Calculated properties

C₂O₆SrZn in P-4n2, species: CO2, start: crystal
functional: DFT (r2SCAN)
remark: the crystal is unstable
ΔE for CO₂ release: 0.22 eV per molecule